We ran r²SCAN-D4/SMD//B3LYP-D4 on aqueous Zr-O scission with OH⁻ as the etching species (Zr(OH)3-OZr(OH)3 cluster for ZrO2) (2 extra explicit H2O, [etchant] = 1 M, hydrolysis pathway) (remark: this method missed its lab check; the metal has fewer neighbors than in many solids, so may react far more easily than its film; the metal may hold too few waters; ωB97M-V's barriers on metals are below measured ones; forms with a further bridge, which can be much lower, were left out) and found that its Gibbs free energy barrier at 25 °C (largest rise from the reactants or any preceding minimum) is 41.9 kJ mol⁻¹ and its log₁₀(k_TST/s⁻¹) per bond (25 °C, [etchant] = 1 M) is 5.4. When Pt diffusing by the vacancy mechanism in cubic OsAl [Pm-3m] (substituting for Al, as a complex with a vacant Al site) is calculated with PBEsol on r²SCAN geometries (remark: not checked against measurements; a lower, disordered structure isn't counted; an upper bound; activation energies built on it missed their lab check), the E_m (3D) is 4.31 eV and the highest saddle-point energy for solute jumps, relative to the most stable solute–vacancy pair is 1.68 eV.